DFT results

r2SCAN gives ZnBe₃₁O₃₂ in P-4m2 a net magnetic moment μ of 0.00 μB/atom.
r2SCAN gives BaGa3AlThN6 in P1 a high-frequency dielectric constant of 6.13, a lowest optical phonon frequency at Γ of 73 cm^-1, a highest optical phonon frequency for q → 0 including the nonanalytic term of 825 cm^-1 and a mean infrared-active phonon frequency of 177 cm^-1.
r2SCAN gives Lu₂Sc₂SiBiTe₂ in Cmmm a V/N of 25.8 Å3/atom.
r²SCAN+D4 gives TiO(SeO3) in C2/c (remark: without LO-TO splitting) a highest optical phonon frequency at Γ of 917 cm^-1.